Simulation summary

an uncharged 180° domain wall in an NbOI2-type monolayer of NbOCl2, started between two pairs of chains, two walls per 4 cells by r2SCAN+rVV10 (remark: not checked against measurements; the wall may be at a saddle, and functionals differ widely) → σDW (negative if stripe domains are more stable) 0.09 meV/Å, wall width (from the steepest gradient between rows) 3.8 Å, maximum polar displacement between domain walls normalized to the single-domain value 1
uncharged 180° domain wall in an NbOI2-type monolayer of NbOBr2, at +4% strain along the metal-oxygen chain axis with the other axis held, started between two pairs of chains, two walls per 4 cells by DFT-LDA (remark: not checked against measurements; the wall may be at a saddle, and functionals differ widely) → σDW (negative if stripe domains are more stable) 0.87 meV/Å, wall width (from the steepest gradient between rows) 3.9 Å, maximum polar displacement between domain walls normalized to the single-domain value 1